DFT results

formula & system & functional & remark & O K-edge XANES onset shift (same atom, with defect minus without) [eV] & centre-of-gravity shift of the O K-edge absorption spectrum with respect to the same atom in the defect-free cell [eV] \\
\hline
amorphous InGaZnO4 of low density (4.75 g/cm³) & O atom (neighbours Ga at 1.84 Å (which has 4 O), Zn at 1.88 Å (3 O), Ga at 1.98 Å (3 O); 3.1 Å from the defect) at an O vacancy (charge 0; the missing O was bonded to 1 Ga and 2 Zn; nearest metals Ga at 1.5 Å, Zn at 1.7 Å, Zn at 2.8 Å, In at 3.1 Å and Ga at 3.6 Å) & r²SCAN with half a core hole & such values missed their lab check; a learned potential made the glass & -0.97 & -0.18 \\